Computed values

LDA gives the (110) surface of Mg2CeLa in Fm-3m (5.4 Å film) (remark: doubtful) a net magnetization of 0.17 μ_B/atom.
PBEsol predicts that NiPdPtFe3 in Pm has a net magnetization of 1.63 μ_B/atom.
LDA gives hexagonal close-packed Ni a net magnetization of 0.60 μ_B/atom. As measured, Ni (Fm-3m) has a saturation moment per atom of 0.6 μB (bulk value).
LDA predicts that YGdN2 in P4/mmm has a net magnetization of 1.75 μ_B/atom.
PBEsol predicts that the PtMnSb (110) surface in F-43m (8.7 Å thick layer) has a net magnetization of 1.34 μ_B/atom.
PBE predicts that the L10 NiPd (110) surface (11.3 Å thick layer) has a net magnetization of 0.55 μ_B/atom.
LDA gives the B20 MnSi (001) surface in P2_13 (4.5 Å thick layer) a net magnetization of 1.03 μ_B/atom.
PBE gives the AlCo (10-11) surface in R-3m (9.3 Å thick layer) a net magnetization of 0.63 μ_B/atom.
LDA (VWN) predicts that a film, in (110) orientation, of RhMn (about 8 Å thick, with rhenium in place of the outermost manganese) has a net magnetization of 0.64 μ_B/atom.
PBEsol gives the CrTiN2 (110) surface in P4/mmm (4.2 Å thick layer) a net magnetization of 0.51 μ_B/atom.
r²SCAN gives the Cu2Co (110) surface in I4/mmm (6.9 Å thick layer) a net magnetization of 0.60 μ_B/atom.
LDA predicts that the HfTiCrN3 (110) surface in I4mm (4.3 Å thick layer) has a net magnetization of 0.27 μ_B/atom.
PBE gives HfZrV2H8 in R-3m (remark: doubtful) a net magnetization of 0.22 μ_B/atom.
r²SCAN predicts that the (010) surface of beta-Mn2V2O7 in C2/m (4.3 Å film) has a net magnetization of 0.91 μ_B/atom.
PBEsol gives the CoFeB (110) surface in Fmmm (3.5 Å thick layer) a net magnetization of 1.09 μ_B/atom.
r²SCAN gives AlV2B2 in Cmmm a net magnetization of 0.43 μ_B/atom.
LDA gives a film, in (111) orientation, of Pd (about 11 Å thick, with cobalt in place of the outermost palladium) a net magnetization of 0.98 μ_B/atom.
r²SCAN predicts that a film, in (0001) orientation, of Co2Fe3 (~8 Å slab cut parallel to {111} of the cubic parent structure, with Ni occupying the outermost Co sites) has a net magnetization of 2.26 μ_B/atom.
PBEsol gives a sheet of SnGeCr2Te6 a net magnetization of 0.60 μ_B/atom.
PBE gives the AlCuCo (110) surface in F-43m (9.8 Å thick layer) (remark: doubtful: the cells may differ in a second way, such as a distortion that only some of them made, so their differences needn't come from the stated change) a net magnetization of 0.34 μ_B/atom.
PBE gives a (11-20) film of VSe (about 7 Å thick, with P for the outermost Se) a net magnetization of 0.79 μ_B/atom.
PW91 predicts that the SnMn3 (0001) surface in P6_3/mmc (8.5 Å thick layer) has a net magnetization of 1.72 μ_B/atom.
WC predicts that the CuCo (11-20) surface in P-6m2 (3.7 Å thick layer) has a net magnetization of 0.91 μ_B/atom.
vdW-DF-cx gives a film, in (11-20) orientation, of PtCo (approximately 8 Å thick, {110} in cubic notation) a net magnetization of 1.13 μ_B/atom.